DFT results

HSE06 run on CaPtSiGe2 (I4mm), (100) surface, 13.1 Å film finished: work function = 4.16 eV
BLYP run on Cu-Al compound Cu4Al3 (R3m, no. 160), (11-20) slab, 5.4-Å-thick slab finished: work function = 3.73 eV
r2SCAN run on güggenite (MgCu2O3), (0 1 0) slab, 14.0-Å-thick slab finished: work function = 5.51 eV
vdW-DF3-opt2 run on niobium cobalt germanide NbCoGe (Pnma, no. 62), (0 0 1) slab, 3.5-Å-thick slab finished: work function = 4.34 eV
rev-vdW-DF2 run on Nb-Ir-In compound Nb2Ir2In (P4/mbm, no. 127), (1 0 0) slab, 3.8-Å-thick slab finished: work function = 4.63 eV
r2SCAN run on hafnium copper germanide Hf2CuGe, (010) thin film, roughly 8 angstroms thick, using the ordered phase's crystallographic axes, outermost copper atoms replaced by gold finished: work function = 4.23 eV
HSE06 run on manganese germanide Mn2Ge, (10-10) thin film, approx. thickness 14 Å, Fe instead of the outermost Mn (remark: doubtful) finished: work function = 4.51 eV
TASK run on WSe2, Sc substituting for W in a sheet, 25% Sc finished: work function = 5.30 eV
r²SCAN+SOC run on Ba-Pd-Zn compound BaPdZn2 (Cmcm, no. 63), (0 0 1) slab, 15.1-Å-thick slab finished: work function = 3.43 eV
r2SCAN run on Fe-Co-Pt compound Fe2CoPt3 (Cmmm, no. 65), (0 1 0) slab, 5.7-Å-thick slab finished: work function = 4.95 eV
MS0 run on V-W-Al compound VWAl (P3m1, no. 156), (11-20) slab, 10.8-Å-thick slab finished: work function = 4.56 eV
r2SCAN run on CoNi3Cu2 (Pmn21), (100) surface, 6.2 Å film finished: work function = 4.46 eV
HSE12 run on rock-salt GaN (Fm-3m), (110) surface, 4.5 Å film finished: work function = 4.96 eV; vs measured: GaN (P63mc): work function = 4.1 eV
r²SCAN+D3(BJ)-ATM run on V2AlC (vanadium aluminum carbide) (R3m, no. 160), (11-20) slab, 8.6-Å-thick slab finished: work function = 3.80 eV
r²SCAN+rVV10 run on TaCrGaC (P-3m1), (11-20) surface, 4.5 Å film finished: work function = 4.05 eV
LDA run on Cu-Sn compound Cu3Sn, (0001) thin film, approx. thickness 8 Å, Sb instead of the outermost Sn finished: work function = 4.68 eV
HSE06 run on La-Zn-Ga-Al compound LaZn2GaAl, (100) thin film, approximately 10 Å in thickness, {100}-oriented in the parent tetragonal frame, indium in place of the outermost aluminum finished: work function = 4.04 eV
HSE06 run on O1 Sb1 Se1, Pb_{Sb} center in a sheet, sublattice concentration 1/10 (remark: doubtful) finished: work function = 4.67 eV
WC run on CoNiInSb (P21), (100) surface, 19.4 Å film finished: work function = 4.25 eV
r²SCAN+rVV10 run on NiCu4 (I4/m), (110) surface, 11.9 Å film finished: work function = 4.48 eV
r²SCAN+SOC run on Ti-Ru compound Ti4Ru (R-3m, no. 166), (11-20) slab, 8.8-Å-thick slab finished: work function = 4.30 eV
rev-vdW-DF2 run on Ta-W-Mo compound TaW5Mo4 (P4/mmm, no. 123), (1 1 0) slab, 6.7-Å-thick slab finished: work function = 5.08 eV
LDA run on palladium bismuth selenide Pd5BiSe2 (I4/mmm, no. 139), 2D form, layer count 2 finished: work function = 4.94 eV
PBEsol run on CrB-type niobium monoboride, (1 0 0) slab, 4.9-Å-thick slab finished: work function = 3.95 eV; vs measured: NbB (Cmcm): work function = 3.61 eV (298 K)
HISS run on scandium indium selenide Sc2InSe (R-3m, no. 166), (11-20) slab, 7.3-Å-thick slab finished: work function = 3.29 eV
optB86b-vdW run on Pd-Ni-Al compound PdNi2Al3 (P4/mmm, no. 123), (1 0 1) slab, 5.5-Å-thick slab finished: work function = 4.53 eV
TM run on Co1 H1 O2 (R-3m, no. 166), (10-10) slab, 4.1-Å-thick slab finished: work function = 6.16 eV
HSE06 run on Cr-Pd-Cu compound CrPd3Cu3, (0001) thin film, roughly 11 angstroms thick, using the ordered phase's crystallographic axes, outermost chromium atoms replaced by manganese (remark: doubtful: the cells may be in different spin or electronic states, so their differences needn't come from the stated change) finished: work function = 4.73 eV
PBEsol run on Rh-Pd compound RhPd8 (I4/mmm, no. 139), (1 0 0) slab, 8.2-Å-thick slab finished: work function = 4.97 eV
r2SCAN run on Nb-Rh-Zn compound NbRh2Zn (I4/mmm, no. 139), (1 0 0) slab, 6.1-Å-thick slab finished: work function = 4.49 eV
HSE06 run on RhPtNiGa (F-43m), (110) surface, 6.3 Å film (remark: doubtful) finished: work function = 4.64 eV
TASK run on ScIrGa (P-62m), (10-10) surface, 18.2 Å film finished: work function = 2.95 eV